Calculated properties

1. Eu2HoTaO6 in P21/c: r²SCAN elastic constant (C46) 6.4 GPa
2. monoclinic SrMo3O14P2 in P21/m, no. 11: r2SCAN+U shifted to the HSE06 gap refractive index at long wavelengths 2.01, electronic permittivity 4.03, refractive index at 589 nm 2.09, birefringence at long wavelengths 0.147, birefringence at 589 nm 0.197, onset of direct absorption at 1 per μm 2.60 eV